1. α-silver(II) fluoride [#61]: LDA (VWN) D(E) averaged from about 0.4 eV below to about 0.4 eV above E$_{F}$ 0.559 states/eV per atom